Calculations on the band of the Si-O stretch of OH bonded to Si (mixed with the bend of OH bonded to Si; motion of the slab's own bonds; 4 modes per cell) at the reacting site before the step O-H* + GaMe3 → O-GaMe2* + CH4 on Q³ α-cristobalite SiO₂(101) surface (4.9 SiOH nm⁻²) (slab model with a cell area of 1.6 nm²) with r²SCAN+rVV10 yield a mean length of the bonds involved in the stretch of 1.630 angstrom, an interatomic force constant along the bond axis, from the Cartesian Hessian of 26.4 eV/Å² and a contribution of the assigned motion to the band of 50 %.

Calculations on the band of the symmetric Si-H stretch of SiH3 bonded to Ge (mixed with the antisymmetric Si-H stretch of SiH3 bonded to Si; 2 modes per cell) at the reacting site after the step Si2H6(g) → SiH3* + SiH3* (at neighbouring atoms of two dimers in one row (bare Si and bare Ge)) on otherwise H-terminated Si(001)-2×1 (slab model with a cell area of 2.4 nm²) with DFT-PBEsol (remark: the product may have lower forms) yield a mean length of the bonds involved in the stretch of 1.499 angstrom.